Formula	Space group	System	Functional	Remark	Result
Mg2CdZnSe4	P-4m2	-2% biaxial strain in the (110) plane	DFT (r2SCAN)	-	strain perpendicular to the (110) plane 2.619 %
ZrPd2Ag	I4/mmm	-	DFT-PBEsol	-	direction-averaged ρλ 14.66 10⁻¹⁶ Ω m²; in-plane ρλ product 14.39 10⁻¹⁶ Ω m²; product of resistivity and electron mean free path along the c direction 15.24 10⁻¹⁶ Ω m²; Poisson's ratio (Hill) 0.322; aggregate compressional wave velocity V_P 5.023 km/s; shear sound speed (polycrystalline) 2.571 km/s
Na2PSe4Tl	I-42m	-	PET-OMat-S (machine-learned potential)	without LO-TO splitting	highest-frequency Γ mode without LO–TO splitting 402 cm⁻¹
GeBi2S2Te2	R3m	-	rVV10	-	incompressibility 36 GPa
AgMgRuZr	P4mm	at the lattice parameters of MgZrRuRh	rSCAN	-	calculated band gap 0.00 eV
NiP4Rh3Ru4	P-43m	-	r²SCAN+rVV10	-	mean atomic volume 13.7 Å^3/atom
15R-zinc sulfide	-	+1.5% isotropic strain within the (0001) plane	Stillinger-Weber (force field)	-	strain-induced change in total energy 2.543 meV per atom; average of the two in-plane principal stresses (tension taken as positive) 1.372 GPa
GeRhRuTi	F-43m	at the lattice parameters of MnRuRhGe	DFT-PBEsol	-	mean nearest-neighbour distance 2.581 Å; average nearest-neighbor distance at the 8-coordinate Ti site 2.581 Å